DFT results

amorphous HfAl2O5, interstitial C, mean over sites by hybrid DFT (HSE06) (remark: this method failed its lab check; a learned potential made the glass) -> (0/2-) charge transition level above the VBM 3.70 eV, (0/2-) charge transition level below the CBM 2.03 eV, (2-/4-) charge transition level above the VBM 4.18 eV, (2-/4-) charge transition level below the CBM 1.55 eV, (2+/-) charge transition level above the VBM 3.66 eV, (2+/-) charge transition level below the CBM 2.07 eV
a-Ge32As10Te58 by a learned potential -> ρ_mass 5.243 g/cm³, number density of atoms 30.145 atoms/nm³, mean coordination number (MCN) 2.828
amorphous 50SnO2·30GeO2·20ZnO by r2SCAN+rVV10 (remark: a learned potential made the glass) -> electronic dielectric constant εel 3.97, static dielectric constant 13.3
amorphous Ta59Sr18Zr18Si5 oxide by r2SCAN+rVV10 (remark: a learned potential made the glass) -> harmonic phonon specific heat at 500 K 0.394 J/g·K, harmonic phonon specific heat at 600 K 0.408 J/g·K